Computed values

SrMnAs2 [I4/mmm] (at 1.5 GPa) was studied in DFT-PBEsol, where its mass density equals 5.796 g/cm³, its mean nearest-neighbor separation equals 2.701 Å and its average distance from the As site to its first coordination shell equals 2.786 Å.
Within PET-OMat-S (machine-learned potential), tetragonal Nb5MnIr4 [P4/mmm] (remark: doubtful: the cell is unstable against strain in DFT) is found to have a second-order elastic constant C44 of 40.00 GPa, a Poisson's ratio (Hill) of 0.386, a polycrystalline longitudinal sound velocity of 4.830 km/s, a shear sound speed (polycrystalline) of 2.079 km/s and an elastic Debye temperature θ_D of 278.3 K.
Within DFT-PBEsol, hexagonal Co3Ni [P63/mmc] (under uniaxial strain of -2.4% in the [1-100] direction, other dimensions fixed) is found to have a near-Fermi-level density of states (DOS, window half-width ≈ 0.2 eV) of 0.662 states/eV per atom, a spin polarisation in the vicinity of the Fermi level of -53.69 %, a largest on-site spin moment of 1.605 μ_B, an energy difference ΔE with respect to the unstrained lattice of 8.374 meV per atom and a uniaxial normal stress (compression negative) of -11.14 GPa.
Within rMS-RPBEl, TaNb2Mo3 [P2/m] (-1% biaxial strain in the (001) plane) is found to have a near-Fermi-level density of states (DOS, window half-width ≈ 0.2 eV) of 0.644 states/eV per atom.
Within BEEF-vdW, BiTeSe3 [P21/m] (at 1 GPa) is found to have a mean atomic volume of 32.2 Å3/atom.
Within rev-vdW-DF2, monoclinic AuTlBr4 [C2/m] is found to have a mean atomic volume of 32.8 Å3/atom.
tetragonal HfZr4N5 [I4/mmm] (+2.25% (110) biaxial strain) was studied in LDA (VWN), where its theoretical band gap equals 0.00 eV.
Within DFT (LDA), trigonal Mn2SeTe [P3m1] (remark: not the ground state) is found to have a magnetic moment of 2.45 μB/atom.
Within MACE-MPA-0 (machine-learned potential), monoclinic CrPt2 [Cm] is found to have a mean atomic volume of 14.8 Å3/atom.
triclinic C16H8F6O6S2 [P-1] (under 1.5 GPa) was studied in DFT (LDA), where its theoretical band gap equals 1.80 eV.
monoclinic Na2CdSiSe3Te [Cm] (under 0.5 GPa) was studied in DFT-PBEsol, where its elastic Debye temperature θ_D equals 167.7 K.
monoclinic C6H14Se5 [C2] (under 3 GPa) was studied in DSH, where its theoretical smallest valence-to-conduction band gap at the same k-point equals 5.090 eV.